DFT results

herzenbergite (tin monosulfide), P incorporated on the S sublattice (PS), biaxial ε∥ = +2.4% on (100), doping level 1/16
functional: PET-OMat-S (machine-learned potential)
remark: doubtful: it includes the strain energy of another functional's geometry
substitutional energy: 1.4 eV

In3Ga2AlN6 in Cm, Hg substituting for Ga (site 1 of 2), 1 in 6
functional: DFT-PBE
remark: doubtful: it includes the strain energy of another functional's geometry
substitutional energy: 4.3 eV

ZrNi5 in F-43m, Co incorporated on the Ni sublattice (CoNi) (16-fold site), sublattice concentration 1/20
functional: DFT (r2SCAN)
remark: doubtful: it includes the strain energy of another functional's geometry
substitutional energy: -0.1 eV

ScInGaN3 in P3m1, Si substituting for Ga, 1 in 4
functional: SevenNet-0 (machine-learned potential)
substitutional energy: -0.3 eV

CuAu-type NaBi, Zr incorporated on the Na sublattice (ZrNa), sublattice concentration 1/16
functional: DFT-PBE
remark: doubtful
substitutional energy: 0.2 eV

GaIn2P2As in P3m1, Cd incorporated on the Ga sublattice (CdGa), sublattice concentration 1/4
functional: DFT-PBE
remark: doubtful: it includes the strain energy of another functional's geometry
substitutional energy: 1.1 eV

ordered Sn0.125Ge0.875 in P3m1, Bi incorporated on the Sn sublattice (BiSn), sublattice concentration 1/4
functional: DFT (LDA)
remark: doubtful: it includes the strain energy of another functional's geometry
substitutional energy: 0.9 eV

MgCdHgS3 in P3m1, Ga substituting for Hg, 1 in 4
functional: DFT-PBEsol
substitutional energy: -0.5 eV

corundum-type indium oxide in R-3c, Ga incorporated on the In sublattice (GaIn), sublattice concentration 1/12
functional: DFT-PBEsol
substitutional energy: -0.4 eV

W2MoSi6 in C222, vanadium incorporated on the Mo sublattice, sublattice concentration 1/4
functional: DFT (r2SCAN)
substitutional energy: -0.3 eV

Si4C3Ge in Pmm2, Ga substituting for Si (next to 2 C), 1 in 16
functional: DFT (r2SCAN)
substitutional energy: -0.7 eV

GaAlO3 in R3, Cl substituting for O (site 2 of 2), 1 in 24
functional: MS2
remark: doubtful: it includes the strain energy of another functional's geometry
substitutional energy: 6.0 eV

ordered In0.5Al0.5N in P3m1, O incorporated on the N sublattice (ON) (next to 3 Al and 1 In), sublattice concentration 1/18
functional: MACE-MPA-0 (machine-learned potential)
substitutional energy: -2.6 eV

orthorhombic barium disilicide in Pnma, As incorporated on the Si sublattice (AsSi) (site 3 of 3), sublattice concentration 1/16
functional: SevenNet-0 (machine-learned potential)
substitutional energy: -0.7 eV

TaMoS4 in P-6m2, Ga incorporated on the Mo sublattice (GaMo), sublattice concentration 1/4
functional: SevenNet-l3i5 (machine-learned potential)
remark: doubtful: it includes the strain energy of another functional's geometry
substitutional energy: 2.8 eV

stannite-type Cu2HgSiTe4, Ga incorporated on the Si sublattice (GaSi), sublattice concentration 1/4
functional: PET-OMAD-S (machine-learned potential)
substitutional energy: -0.7 eV

Hf3Ge3N8 in R3, C incorporated on the N sublattice (CN) (next to 3 Ge), sublattice concentration 1/16
functional: DFT-PBE
substitutional energy: 1.8 eV

ruthenium dioxide (RuO2) in Pa-3, H incorporated on the O sublattice (HO), sublattice concentration 1/16
functional: DFT (r2SCAN)
substitutional energy: 3.0 eV

Mo2SeTe3 in P3m1, P substituting for Se, 1 in 4
functional: DFT (LDA)
remark: doubtful: it includes the strain energy of another functional's geometry
substitutional energy: 0.9 eV

CoPdSi in P-62m, As incorporated on the Si sublattice (AsSi) (next to 6 Co and 3 Pd), sublattice concentration 1/9
functional: DFT (r2SCAN)
remark: doubtful: it includes the strain energy of another functional's geometry
substitutional energy: 1.1 eV

Li3TlTe3 in Pm-3m, Pb substituting for Tl, 1 in 8
functional: DFT-PBEsol
remark: doubtful: it includes the strain energy of another functional's geometry
substitutional energy: -0.3 eV

zirconium silicon sulfide (ZrSiS) in P4/nmm, Hf incorporated on the Zr sublattice (HfZr), biaxial ε∥ = -2.4% on (001), doping level 1/8
functional: DFT (LDA)
remark: doubtful: it includes the strain energy of another functional's geometry
substitutional energy: 0.2 eV

ordered Si0.5Ge0.25Sn0.25 in P3m1, Ga incorporated on the Si sublattice (GaSi) (next to 1 Si and 3 Sn), sublattice concentration 1/18
functional: DFT (LDA)
remark: doubtful: it includes the strain energy of another functional's geometry
substitutional energy: 0.1 eV

Si2CGe in P3m1, As incorporated on the Ge sublattice (AsGe), sublattice concentration 1/9
functional: DFT (r2SCAN)
remark: doubtful: it includes the strain energy of another functional's geometry
substitutional energy: 0.1 eV